HSE06-D3(BJ)//r²SCAN+rVV10 predicts that the reaction O-SiMe2(NMe2)* + H2O2 → O-SiMe(NMe2)(OMe)* + H2O (oxidant's insertion; following O-H* + SiMe2(NMe2)2 → O-SiMe2(NMe2)* + HNMe2; the grafted Si is bonded to one O of the surface) on α-cristobalite SiO2(101) surface with a single-silanol density of 4.9 nm⁻² (in-plane supercell area 1.63 nm²) (remark: not checked against measurements; a structure isn't fully relaxed) has an activation energy from the adsorbed state of 2.39 eV, an apparent barrier referenced to separated reactants of 1.73 eV and an E_a,rev (from adsorbed products) of 6.05 eV.
HSE06-D3(BJ)//r²SCAN+rVV10 with a CCSD(T) cluster correction predicts that the reaction Si2H6(g) → SiH3* + SiH3* (dissociative adsorption) at the two atoms of the upper terrace's last dimer (bare Si and bare Si) on otherwise H-covered Si(001)-2×1 with rebonded SB steps (4.73 nm² cell) (remark: r2SCAN+rVV10 missed its lab check on barriers) has an activation energy from the adsorbed state of 0.66 eV, an apparent barrier referenced to separated reactants of 0.42 eV, a reverse activation barrier E_a(rev) of 2.95 eV and an overall energy barrier (largest rise from any state to a later one) of 0.66 eV.